Simulation summary

According to r2SCAN+rVV10 with HSE06 band edges, trigonal BaMg2P2(10-11) grown on tetragonal Ca4As2O(101) has a VBO (BaMg2P2 relative to Ca4As2O) of -0.666 eV and a CBO (BaMg2P2 relative to Ca4As2O) of -0.769 eV.